PbGe2SiO8 (space group P2)
functional: PBE
remark: doubtful
mean high-frequency relative permittivity: 5.660
n∞ (orientational average): 2.379

cubic barium zirconium titanium oxide (Ba2ZrTiO6) (space group Fm-3m, No. 225), +1.5% equibiaxial strain in (001)
functional: PBEsol
mean high-frequency relative permittivity: 5.702
n∞ (orientational average): 2.388
optical anisotropy Δn (ne − no): 0.015

2D layered caesium antimony iodide, +0.8% equibiaxial strain in (0001)
functional: PBE
mean high-frequency relative permittivity: 5.068
n∞ (orientational average): 2.251

wurtzite ZnTe (space group P63mc)
functional: PBE
remark: doubtful
mean high-frequency relative permittivity: 8.767
n∞ (orientational average): 2.961
observed: ZnTe (F-43m): electronic permittivity = 7.28 (300 K); ZnTe (zincblende, F-43m): refractive index = 3.06 (single crystal, at 589 nm, 298 K)